Computed values

zinc-blende indium monoarsenide (#216), (111) in-plane biaxial strain of -1.2% by CHGNet 0.3.0 (machine-learned potential) -> energy relative to the unstrained structure 1.159 meV atom⁻¹, mean biaxial stress (tension positive) -0.386 GPa
germanium disulphide (GeS₂), 2D form, ΔL/L0 = +3% along the in-plane direction orthogonal to a shortest lattice vector, other dimensions clamped by DFT (r2SCAN) -> energy relative to the unstrained structure 9.300 meV atom⁻¹, σ2D (uniaxial, tensile positive) 2.398 N/m
PbSnBa₂O₆ (#123), (100) in-plane biaxial strain of -2% by DFT (PBEsol) -> energy relative to the unstrained structure 11.67 meV atom⁻¹, mean biaxial stress (tension positive) -6.403 GPa
thortveitite (Sc2Si2O7) (C2/m), +2% biaxial strain in the (001) plane by rigid-ion Morse (force field) -> energy relative to the unstrained structure 6.462 meV atom⁻¹, mean biaxial stress (tension positive) 4.277 GPa
ScInN2 (R-3m), -4.5% uniaxial strain along [0001] by RPBE -> energy relative to the unstrained structure 23.98 meV atom⁻¹, σ (uniaxial, tension positive) -13.18 GPa
NiCo₃Si₈ (#139), (001)-plane biaxial strain: +2%, cell clamped out of plane by GFN1-xTB (tight binding) -> energy relative to the unstrained structure 10.14 meV atom⁻¹, mean biaxial stress (tension positive) 5.431 GPa
AlB₂N₃ (#186), (0001) in-plane biaxial strain of +0.5% by DFT (PBEsol) -> energy relative to the unstrained structure 0.742 meV atom⁻¹, mean biaxial stress (tension positive) 3.348 GPa
SnPbLa₂O₆ (#148), +2.4% strain along [112̄0], no Poisson relaxation by DFT (PBE) -> energy relative to the unstrained structure 4.848 meV atom⁻¹, σ (uniaxial, tension positive) 4.159 GPa
VTiO₄ (#7), (010) in-plane biaxial strain of -1.5% by PET-OMat-S (machine-learned potential) -> energy relative to the unstrained structure 4.205 meV atom⁻¹, mean biaxial stress (tension positive) -4.297 GPa
Zn₂Hg₃Se₂Te₃ (#160), +2.4% uniaxial deformation along [112̄0] by PET-OMAD-S (machine-learned potential) -> energy relative to the unstrained structure 1.870 meV atom⁻¹, σ (uniaxial, tension positive) 0.872 GPa
WTaN₂ (#156), (0001) in-plane biaxial strain of +3% by SevenNet-0 (machine-learned potential) -> energy relative to the unstrained structure 27.99 meV atom⁻¹, mean biaxial stress (tension positive) 11.03 GPa
BiSbTe₃, 2D form, in-plane strain: +2.4%, biaxial by MACE-MPA-0 (machine-learned potential) -> energy relative to the unstrained structure 7.422 meV atom⁻¹, mean in-plane stress (σxx + σyy)/2 (negative in compression) 1.420 N/m
HgZnSSe (P3m1), -3.6% biaxial strain in the (10-10) plane, other dimensions held by MACE-MPA-0 (machine-learned potential) -> energy relative to the unstrained structure 27.76 meV atom⁻¹, mean biaxial stress (tension positive) -5.150 GPa
lanthanum lutetium oxide (LaLuO₃) (#156), -0.8% uniaxial deformation along [0001] by PBE+D3(BJ) -> energy relative to the unstrained structure 0.323 meV atom⁻¹, σ (uniaxial, tension positive) -0.895 GPa
plumbous oxide (PbO), 2D form, in-plane strain: -1%, biaxial by DFT (LDA) -> energy relative to the unstrained structure 1.527 meV atom⁻¹, mean in-plane stress (σxx + σyy)/2 (negative in compression) -0.651 N/m
AlNiReLu (#216), (001)-plane biaxial strain: +3.6%, cell clamped out of plane by PET-MAD-S 1.6 (machine-learned potential) -> energy relative to the unstrained structure 38.94 meV atom⁻¹, mean biaxial stress (tension positive) 10.58 GPa
ordered In₀.₅Ga₀.₅S (#187), +1.5% uniaxial deformation along [0001] by PBE+D3(BJ) -> energy relative to the unstrained structure 0.423 meV atom⁻¹, σ (uniaxial, tension positive) 0.479 GPa
SnGeSTe (#160), shear strain of +1.12% between the [11̄00] and [0001] directions by r2SCAN+rVV10 -> energy relative to the unstrained structure 0.355 meV atom⁻¹, τ 0.384 GPa
antiperovskite InLa₃N, (001)-plane biaxial strain: +2.4%, cell clamped out of plane by PET-MAD-S 1.6 (machine-learned potential) -> energy relative to the unstrained structure 13.37 meV atom⁻¹, mean biaxial stress (tension positive) 3.225 GPa
4H-germanium, (0001) in-plane biaxial strain of +1% by DFT (r2SCAN) -> energy relative to the unstrained structure 2.638 meV atom⁻¹, mean biaxial stress (tension positive) 1.740 GPa
ordered Ge₀.₇₅Si₀.₂₅ (#187), -3% uniaxial deformation along [0001] by PET-OMAD-S (machine-learned potential) -> energy relative to the unstrained structure 8.515 meV atom⁻¹, σ (uniaxial, tension positive) -4.209 GPa
Co₃VN (#221), (001) in-plane biaxial strain of +1% by PET-OMat-S (machine-learned potential) -> energy relative to the unstrained structure 2.924 meV atom⁻¹, mean biaxial stress (tension positive) 4.290 GPa
MgI2 (R-3m), +3% biaxial strain in the (0001) plane, other dimensions held by PET-OMat-S+D3(BJ) (machine-learned potential) -> energy relative to the unstrained structure 11.12 meV atom⁻¹, mean biaxial stress (tension positive) 1.627 GPa
ordered MoS₀.₅Se₁.₅ (#164), (0001) in-plane biaxial strain of -1.6% by PBE+D3(BJ) -> energy relative to the unstrained structure 7.710 meV atom⁻¹, mean biaxial stress (tension positive) -3.990 GPa